Calculated properties

Calculations on AlSc₂N₃ [P2/m] with PET-OMAD-S (machine-learned potential) yield a volume of 10 A^3/atom. Calculations on K₄IBrCl₂F₄ [Amm2] (-1.5% (001) biaxial strain) with PBEsol yield a volume of 23 A^3/atom. Calculations on As₅P₃ [P3m1] with LDA (remark: doubtful: it relaxed to a cell whose proportions differ from the given one's by over 8%) yield a volume of 21 A^3/atom. Calculations on Zr₂HfN [C2] with MS-PBEl yield a volume of 18 A^3/atom. With TPSS, we obtain for RuB [P-6m2] a volume of 10 A^3/atom. With PBEsol, we obtain for NbMgN₂ [R-3m] a volume of 10 A^3/atom. Calculations on GeSi2 [P2/m] with HSE06 yield a volume of 21 A^3/atom. With PBEsol, we obtain for Al₅GaP₅As [Cm] (+2% (001) biaxial strain) a volume of 21 A^3/atom. With MS-B86bl, we obtain for MgPbSSe [P4/mmm] a volume of 25 A^3/atom. Calculations on GaPdTiLi [F-43m] with WC yield a volume of 14 A^3/atom. Calculations on Cu2Al3 [P-3m1] with r2SCAN yield a volume of 15 A^3/atom. Calculations on chalcopyrite magnesium silicon nitride with LDA yield a volume of 10 A^3/atom. With PBEsol, we obtain for Pd₂VLi [P4/mmm] a volume of 13 A^3/atom. Calculations on GaZr₄Sc [Cmmm] with PBEsol yield a volume of 21 A^3/atom. With MACE-MPA-0 (machine-learned potential), we obtain for Nb4Rh4Ga2BiSb [I-4] a volume of 19 A^3/atom. With PBEsol, we obtain for Ruddlesden–Popper Ti₃Sr₄O₁₀ (-1% (001) biaxial strain) a volume of 12 A^3/atom. Calculations on GaGd₃C [Pm-3m] with optPBE-vdW yield a volume of 24 A^3/atom. Calculations on Al₂SSe₂ [Cc] (+2% (010) biaxial strain) with r2SCAN+D3(BJ) yield a volume of 24 A^3/atom. Calculations on Al₂GaP₃ [Imm2] (-2% strain applied along the [100] axis) with r2SCAN yield a volume of 20 A^3/atom. Calculations on ordered Sn₀.₅Ge₀.₅ [C2/m] (at 2 GPa) with LDA yield a volume of 26 A^3/atom. Calculations on Ir₂TiCa [P4/mmm] with PBEsol yield a volume of 17 A^3/atom. Calculations on In₂GaNaBr₆ [R-3] with LDA yield a volume of 28 A^3/atom. Calculations on Al₃NiRu₂ [P-3m1] (at 7.5 GPa) with HSE12s yield a volume of 12 A^3/atom. With r2SCAN, we obtain for AlPt₂Ni₂ [C2/m] a volume of 13 A^3/atom.